With DFT-HSE06, we obtain for Zn₄SSe₃ (Cm, #8) ((001) plane strained biaxially by -0.5%) a calculated direct gap E_g,dir of 2.572 eV.
Calculations on Sn₃HfO₈ (Pmmm, #47) with rVV10 yield a calculated direct gap E_g,dir of 1.633 eV.